Computed values

HfNiBi (space group F-43m), -3% biaxial strain in the (110) plane / mBEEF / density of states within about 0.2 eV of the Fermi level 0.526 states/eV per atom / mean Fermi velocity 5.068 10⁵ m/s / energy relative to the unstrained cell 19.57 meV/atom / mean in-plane stress, positive in tension -5.734 GPa